First-principles data

Co1 Cu1 O8 Pu2 (space group Cmmm) by r2SCAN+U => nearest-neighbour Cu–O distance 1.88 Å, nearest-neighbour Pu–O distance 1.89 Å, nearest-neighbour Co–O distance 1.92 Å
Cl1 F4 Rb5 (space group C2/m) by r2SCAN+rVV10 => nearest-neighbour Rb–F distance 2.75 Å, nearest-neighbour Rb–Cl distance 3.09 Å
Al1 Ge3 Ir4 La2 (space group P-4m2) by r²SCAN => nearest-neighbour Ir–Ge distance 2.49 Å, nearest-neighbour Ir–Al distance 2.52 Å, nearest-neighbour La–Ir distance 3.23 Å
Ho2 O5 Re1 (space group I4/m) by r²SCAN => nearest-neighbour Re–O distance 1.91 Å, nearest-neighbour Ho–O distance 2.25 Å
Co2 Hf2 Zr3 (space group C2/m) by r²SCAN => nearest-neighbour Zr–Co distance 2.61 Å, nearest-neighbour Hf–Co distance 2.62 Å
thallium tetrafluoroaluminate (space group P4/mmm) by r²SCAN => nearest-neighbour Al–F distance 1.77 Å, nearest-neighbour Tl–F distance 2.93 Å
Li2 Mg3 O6 Pu1 (space group C2/m) by r²SCAN => nearest-neighbour Mg–O distance 2.08 Å, nearest-neighbour Pu–O distance 2.20 Å, nearest-neighbour Li–O distance 2.21 Å
Ac1 At1 Bi2 O4 (space group P4/mmm) by r²SCAN => nearest-neighbour Bi–O distance 2.28 Å, nearest-neighbour Ac–O distance 2.58 Å, nearest-neighbour Bi–At distance 3.76 Å
In2 Pd2 Ti1 (space group Pmmn) by r²SCAN => nearest-neighbour Ti–Pd distance 2.66 Å, nearest-neighbour Pd–In distance 2.67 Å
Co1 Cs1 Sc1 Se3 (space group Cmcm) by r2SCAN+rVV10 => nearest-neighbour Co–Se distance 2.38 Å, nearest-neighbour Sc–Se distance 2.72 Å, nearest-neighbour Cs–Se distance 3.58 Å
cubic perovskite ScRh3B by r²SCAN => nearest-neighbour Rh–B distance 2.05 Å, nearest-neighbour Sc–Rh distance 2.89 Å
Mo1 Ni3 Te4 (space group P-43m) by r²SCAN => nearest-neighbour Ni–Te distance 2.52 Å, nearest-neighbour Mo–Te distance 2.58 Å
Be15 Cu8 Ta6 (space group Fm-3m) by r²SCAN => minimum Be–Be interatomic distance 2.20 Å, nearest-neighbour Cu–Be distance 2.29 Å, nearest-neighbour Ta–Be distance 2.64 Å
K2NpO2Br4 (space group C2/m) by r2SCAN+U => nearest-neighbour Np–O distance 1.74 Å, nearest-neighbour Np–Br distance 2.83 Å, nearest-neighbour K–Br distance 3.42 Å
Ce2 S6 Tl3 U1 (space group C2/m) by r2SCAN+rVV10 => nearest-neighbour U–S distance 2.81 Å, nearest-neighbour Ce–S distance 2.86 Å, nearest-neighbour Tl–S distance 3.24 Å
C4H16Cl4N2O2Pd (space group P21/c) by r2SCAN+rVV10 => nearest-neighbour H–O distance 0.97 Å, nearest-neighbour N–H distance 1.03 Å, nearest-neighbour H–C distance 1.09 Å, nearest-neighbour H–Cl distance 2.24 Å, nearest-neighbour Pd–Cl distance 2.30 Å
TiNi14Ga (space group P4/mmm) by r²SCAN => minimum Ni–Ni interatomic distance 2.46 Å, nearest-neighbour Ni–Ga distance 2.49 Å, nearest-neighbour Ti–Ni distance 2.49 Å
Cs2LiCdF6 (space group Fm-3m) by r²SCAN => nearest-neighbour Cd–F distance 2.17 Å, nearest-neighbour Li–F distance 2.17 Å, nearest-neighbour Cs–F distance 3.07 Å
N4 Os1 Sr2 (space group P21/m) by r²SCAN => nearest-neighbour Os–N distance 1.78 Å, nearest-neighbour Sr–N distance 2.55 Å
Cu1 Pd8 (space group I4/mmm) by r²SCAN => minimum Pd–Pd interatomic distance 2.69 Å, nearest-neighbour Pd–Cu distance 2.71 Å
Cu1 Ir2 O6 (space group P42/mnm) by r2SCAN+U => nearest-neighbour Ir–O distance 1.91 Å, nearest-neighbour Cu–O distance 1.95 Å
Au1 Nb1 Pd2 (space group Pm) by r²SCAN => nearest-neighbour Nb–Pd distance 2.70 Å, nearest-neighbour Pd–Au distance 2.73 Å, nearest-neighbour Nb–Au distance 2.74 Å
Hf2RhAs (space group P21/m) by r²SCAN => nearest-neighbour Rh–As distance 2.59 Å, nearest-neighbour Hf–Rh distance 2.69 Å, nearest-neighbour Hf–As distance 2.70 Å
As3 Cd4 Cs1 (space group R-3m) by r2SCAN+rVV10 => nearest-neighbour Cd–As distance 2.65 Å, nearest-neighbour Cs–As distance 3.65 Å
Bi1 Mg1 O6 Sr2 (space group P21/c) by r²SCAN => nearest-neighbour Mg–O distance 2.07 Å, nearest-neighbour Bi–O distance 2.08 Å, nearest-neighbour Sr–O distance 2.54 Å
C2 K1 O6 Sc1 (space group R-3) by r²SCAN => nearest-neighbour C–O distance 1.28 Å, nearest-neighbour Sc–O distance 2.09 Å, nearest-neighbour K–O distance 2.77 Å
Pd1 Pt2 Sn1 (space group P4/mmm) by r²SCAN => nearest-neighbour Pd–Sn distance 2.84 Å, minimum Pt–Pt interatomic distance 2.84 Å
Tl4S3 (space group P21/c) by r2SCAN+rVV10 => nearest-neighbour Tl–S distance 2.51 Å
Ba1 Cu1 Ge2 Si1 Sr1 (space group Fmmm) by r²SCAN => nearest-neighbour Cu–Si distance 2.40 Å, nearest-neighbour Cu–Ge distance 2.42 Å, nearest-neighbour Sr–Si distance 3.39 Å, nearest-neighbour Ba–Cu distance 3.40 Å
antiperovskite Y3SnC by r²SCAN => nearest-neighbour Y–C distance 2.44 Å, nearest-neighbour Y–Sn distance 3.46 Å
BaCoNiAs2 (space group I-4m2) by r²SCAN => nearest-neighbour Co–As distance 2.35 Å, nearest-neighbour Ni–As distance 2.35 Å, nearest-neighbour Ba–As distance 3.40 Å
Ba2 Pt1 Rh1 Zn6 (space group Fm-3m) by r²SCAN => nearest-neighbour Rh–Zn distance 2.41 Å, nearest-neighbour Pt–Zn distance 2.46 Å, nearest-neighbour Ba–Zn distance 3.45 Å